Simulation summary

* SiF3NH2⋯NH2(SiH3) dimer: B3LYP-D3(BJ) stretch of the donor's bond 0.933 pm
* CF3NH2···NH(CH3)2: B3LYP-D3(BJ) stretch of the donor's bond 2.01 pm